Computed values

At the r²SCAN+rVV10 level, CuInS2(103) with a LiCoO2(0001) overlayer shows a W_sep of 0.933 J m-2, a shortest nearest-neighbour distance across the interface of 2.12 Å and an interface dipole (ID) of -2.85 eV.

According to r²SCAN+rVV10, CoGa3(001) with a GdSb(100) overlayer has a W_sep of 1.88 J m-2, a shortest nearest-neighbour distance across the interface of 2.58 Å and a contact potential Vc of -0.573 eV.

At the r²SCAN+rVV10 level, Li2Te(110) with a LaTaO4(100) overlayer shows a W_sep of 0.672 J m-2, a shortest nearest-neighbour distance across the interface of 1.85 Å and an interface dipole (ID) of -0.200 eV.

At the r²SCAN+rVV10 level, Ni2B(101) with a Pt(100) overlayer, coincidence cell 4 shows a W_sep of 4.63 J m-2, a shortest nearest-neighbour distance across the interface of 2.08 Å and a contact potential Vc of 0.798 eV.

At the r²SCAN+rVV10 level, P63/mmc V2AlC(10-10) on R-3m CaGa2As2(11-20) (remark: this method failed a lab check: work of separation) shows a W_sep of 1.30 J m-2.

According to r²SCAN+rVV10, HfB2(11-20) with a Na(110) overlayer, coincidence cell 3 has a W_sep of 1.73 J m-2, a shortest nearest-neighbour distance across the interface of 2.68 Å and a contact potential Vc of -1.59 eV.

According to r²SCAN+rVV10, CdZnTe2(001) [zincblende (100)] with a CaPtO3(011) overlayer has a W_sep of 1.20 J m-2, a shortest nearest-neighbour distance across the interface of 1.97 Å and an interface dipole (ID) of 0.826 eV.

According to r²SCAN+rVV10, TiSi(210) with a Na(110) overlayer, coincidence cell 2 has a W_sep of 1.03 J m-2, a shortest nearest-neighbour distance across the interface of 2.91 Å and a contact potential Vc of -1.53 eV.

At the r²SCAN+rVV10 level, a stack of two AlOCl monolayers shows a work of separation W_sep of 0.231 J m-2, an interlayer sliding stiffness of 18.7 GPa/nm and a gap between the layers' outermost nuclei of 2.81 Å.

At the r²SCAN+rVV10 level, CaCN2(01-12) with a KNdS2(0001) overlayer shows a W_sep of 0.212 J m-2, a shortest nearest-neighbour distance across the interface of 2.91 Å and an interface dipole (ID) of -0.671 eV.

At the r²SCAN+rVV10 level, Sc2Te3(001) with a Ta(110) overlayer (remark: this method failed a lab check: work of separation) shows a W_sep of 1.75 J m-2.

At the r²SCAN+rVV10 level, MgI2(0001) with a cubic CdS(111)A overlayer shows a W_sep of 0.282 J m-2, a shortest nearest-neighbour distance across the interface of 3.34 Å and an interface dipole (ID) of 0.564 eV.